DFT results

When Ta₂Ti₂CN₃ [P3m1, #156] (with the lattice vectors of Ta₂W₂CN₃) is calculated with HSE06, the magnetic moment per atom is 0.16 μB per atom.

We ran HSE06 on Na2SrSbF [P4/mmm] (on the lattice of Na2SrBiF) and found that its avg. NN distance rNN is 2.665 Å and its mean bond length between the Sb site and its 12 nearest neighbours is 3.509 Å.

We ran WC on CuAlSTe [Cc, #9] and found that its computed E_gap is 1.22 eV.

We ran r2SCAN+D3(BJ)-ATM+SOC on rock-salt HfN (under biaxial strain of +1% in the (111) plane) and found that its bulk resistivity × MFP, basal plane is 6.873 10⁻¹⁶ Ω m², its c-axis resistivity–mean free path product is 6.951 10⁻¹⁶ Ω m², its total energy per atom referenced to zero strain is 3.472 meV/atom and its average in-plane normal stress (+ tensile, − compressive) is 4.760 GPa.

We ran r²SCAN on CsInSe₂ [C2/c, #15] and found that its largest normal-mode wavenumber at the simulation cell's Brillouin-zone center is 240.9 1/cm.

We ran r²SCAN on Cs₂AuAs [Cmcm, #63] (at a pressure of 8 GPa) (remark: without LO-TO splitting) and found that its maximum zone-center phonon frequency (no LO-TO splitting) is 242 1/cm.

We ran PET-MAD-S 1.6 (machine-learned potential) on TaNbMo₆ [P4/mmm, #123] (under biaxial strain of +1% in the (100) plane) and found that its lowest q = 0 optical phonon frequency ν_opt (minus sign if imaginary) is 108.0 1/cm.

We ran AM05 on CuSi2 [Fm-3m] and found that its ΔHf is 0.10 eV/atom.

When AlSiCN [P3m1] is calculated with TM, the ΔHf is -0.86 eV/atom.

When Zr₄B₂SnGe [P6̄m2, #187] is calculated with PET-MAD-S 1.6 (machine-learned potential), the average volume per atom is 18.6 Å^3/atom.

We ran PBE0 on Mg₃ZnSe₄ [P4̄3m, #215] and found that its computed E_gap is 3.85 eV.

We ran GGA-PBEsol on ScAlTa2O8 [Cmmm] (remark: doubtful) and found that its effective mass of electrons is 1.00 m_0.